bare NiAl(110), adsorbed atomic Cl, coverage 1.08 per nm² | r²SCAN on r²SCAN+rVV10 geometries | Φ (with adsorbate): 4.79 eV
clean W(110) surface, intact adsorbed SiF4, coverage 0.88 per nm² | r²SCAN on r²SCAN+rVV10 geometries (remark: partly dissociated, with a bond stretched by over 18%; at best metastable, as a reacted form is lower) | Φ (with adsorbate): 5.36 eV
clean Mo(110) surface, adsorbed product of the step Ta(NMe2)5 → Ta(NMe2)4* + NMe2*, coverage 0.89 per nm² | r²SCAN on r²SCAN+rVV10 geometries (remark: the product may have lower forms) | Φ (with adsorbate): 2.62 eV
bare C54-phase TiSi2(001), intact adsorbed Hf(NMe2)4, coverage 0.64 per nm² | r²SCAN on r²SCAN+rVV10 geometries (remark: the thin slab distorts; the surface is metastable, as it has a lower form) | Φ (with adsorbate): 3.18 eV
clean (110) surface of RuAl, intact adsorbed pyridine, coverage 1.00 per nm² | r²SCAN on r²SCAN+rVV10 geometries | Φ (with adsorbate): 4.06 eV
clean Ir(111) surface, intact adsorbed SiF2, coverage 0.98 per nm² | r²SCAN on r²SCAN+rVV10 geometries | Φ (with adsorbate): 5.94 eV
Ru(0001), with a quarter layer of O in hcp hollows (2×2), intact adsorbed CO2, coverage 0.99 per nm² | r²SCAN on r²SCAN+rVV10 geometries | Φ (with adsorbate): 4.92 eV
clean (100) surface of TiN, intact adsorbed BF3, coverage 0.86 per nm² | r²SCAN on r²SCAN+rVV10 geometries | Φ (with adsorbate): 3.46 eV
bare NiSi(010), in the setting Pnma, whose b is the shortest axis, reacted Si2H6 (split into H4Si2 (on Ni) and 2 × H (on Si)), coverage 0.89 per nm² | r²SCAN on r²SCAN+rVV10 geometries (remark: the thin slab distorts; the surface is metastable, as it has a lower form; other products may be lower) | Φ (with adsorbate): 4.81 eV
bare Rh(111), intact adsorbed BCl3, coverage 1.01 per nm² | r²SCAN on r²SCAN+rVV10 geometries (remark: at best metastable, as a reacted form is lower) | Φ (with adsorbate): 5.07 eV
bare CoSi2(111), ending in a Si-Co-Si trilayer, reacted B2H6 (split into B2H5 (on Co and Si) and H (on Co)), coverage 0.91 per nm² | r²SCAN on r²SCAN+rVV10 geometries (remark: other products may be lower) | Φ (with adsorbate): 4.90 eV
clean Cu(111) surface, intact adsorbed MeNHNH2, coverage 1.14 per nm² | r²SCAN on r²SCAN+rVV10 geometries | Φ (with adsorbate): 3.25 eV